Simulation summary

According to r²SCAN, tin on the carbon site in silicon carbodiimide nitride (Aea2) (remark: this charge state isn't settled) has a Q<sub>Bader</sub>(Sn), q = -4 of 1.61 e.
At the r2SCAN+rVV10 level, tin on the antimony site in stibnite diantimony trisulfide (on the 4c site with 5 S neighbours at a mean 2.70 Å) shows a Q<sub>Bader</sub>(Sn), q = +1 of 1.61 e and a Q<sub>Bader</sub>(Sn), q = -1 of 1.10 e.